Simulation summary

With HISS, we obtain for LuPd2Ag [#123] a second-order elastic constant C13 of 96.13 GPa, a second-order elastic constant C33 of 184.8 GPa, a second-order elastic constant C44 of 51.57 GPa, a polycrystalline Poisson's ratio ν (Hill average) of 0.323, a longitudinal acoustic velocity (polycrystalline average) of 3.973 km/s and a shear sound speed (polycrystalline) of 2.030 km/s.
With PBEsol, we obtain for TaRh2Ni [#123] a second-order elastic constant C13 of 215.9 GPa, a second-order elastic constant C33 of 408.2 GPa, a second-order elastic constant C44 of 166.7 GPa, a polycrystalline Poisson's ratio ν (Hill average) of 0.287, a longitudinal acoustic velocity (polycrystalline average) of 5.777 km/s and a shear sound speed (polycrystalline) of 3.158 km/s.